First-principles data

Compound	Case	Method	Remark	Result
Si(111) whose top-layer Si atoms each carry one H	etch step (*Si)SiBr3 → *SiBr + SiBr2(g) (SiBr2 leaving), cell area 1.15 nm²	transition-state theory on ωB97M-V//r2SCAN+rVV10	r2SCAN+rVV10 missed its lab check on barriers	log10(k/s⁻¹) for barrier crossing at 25 °C -16.3; log10(k/s⁻¹) for barrier crossing at 250 °C -3.7; log10(k/s⁻¹) for barrier crossing at 600 °C 3.0
gas-phase dissociative ionization e⁻ + Y(OMe)2 → Y(OMe) + OCH3⁺ (rearranged) + 2 e⁻	-	ωB97M-V//ωB97X-D3(BJ)	not checked against measurements	0 K thermochemical threshold energy 11.44 eV
Y-doped antipolar o-Hf0.5Zr0.5O2 (Pbca), Y on 6.25% of cation sites, 1.56% compensating and 1.56% uncompensated V_O as fractions of O sites	zero external stress, random alloy modelled by one Hf15Zr15Y2O62 SQS	GGA-PBEsol	not checked against measurements	shortest lattice parameter of the pseudocubic cell 5.024 Å; second-longest pseudocubic lattice parameter 5.074 Å; long-axis lattice parameter of the pseudocubic cell 5.244 Å
La/H co-substituted tetragonal ZrO2 of space group P42/nmc, with La on 6.25% of cation sites and H on 3.12% of anion sites	zero external stress, random alloy modelled by one Zr30La2O62H2 SQS	r2SCAN+rVV10	not checked against measurements	shortest lattice parameter of the pseudocubic cell 5.112 Å; second-longest pseudocubic lattice parameter 5.126 Å; long-axis lattice parameter of the pseudocubic cell 5.225 Å
gaseous MnCl(CO)3	name: tricarbonylchloromanganese	ωB97M-V//ωB97X-D3(BJ)	-	Mn 3d contribution to the orbital occupied by the extra electron at the optimized anion geometry 62 %; C 2p contribution to the orbital occupied by the extra electron at the optimized anion geometry 14 %; C 2s contribution to the orbital occupied by the extra electron at the optimized anion geometry 8 %; O 2p contribution to the orbital occupied by the extra electron at the optimized anion geometry 6 %; Cl 3p contribution to the orbital occupied by the extra electron at the optimized anion geometry 5 %; weight of the relaxed anion's excess-electron orbital outside the span of the occupied free-atom shells 4 %
a-InGaZnO (In:Ga:Zn = 1:1:2)	In atom (bonded to 6 O; 3.53 Å from the defect) at interstitial H (charge -1; as a hydroxyl; nearest metals Ga at 2.3 Å, Zn at 2.4 Å, Zn at 2.5 Å, Ga at 2.6 Å and In at 2.8 Å)	r²SCAN	not checked against measurements; a learned potential made the glass; metals trap two of the electrons, and in HSE06 such forms are almost never as stable as charge +1; includes a lasting rearrangement of the glass; without the cell's charged background, about 0.2 eV higher per unit of positive charge; with the core hole its sign may differ	initial-state chemical shift of the In 1s binding energy from its mean in the defect-free film 0.21 eV; initial-state indium 1s core-electron binding energy minus that of the same atom without the defect -0.03 eV
amorphous In-Ga-Zn oxide (In:Ga:Zn = 2:1:2)	Ga atom (bonded to 4 O; 2.97 Å from the defect) at interstitial H (charge +1; as a hydroxyl; nearest metals Zn at 2.4 Å, Zn at 2.5 Å, In at 2.8 Å, Ga at 3.0 Å and In at 3.1 Å)	r²SCAN	such values missed their lab check; a learned potential made the glass	C_Q (e²qQ/h) of ⁷¹Ga -10.4 MHz; electric field gradient asymmetry parameter 0.30
regular aluminum-oxygen bond near the interface of amorphous Al2O3 on amorphous In3GaZn2O8	2.8 Å into the amorphous Al2O3 from interface 2, total charge 0, reaction: Al-O + H2 → Al-H + H-O	HISS	one path at one site in one model; not checked against measurements	forward activation energy 0.58 eV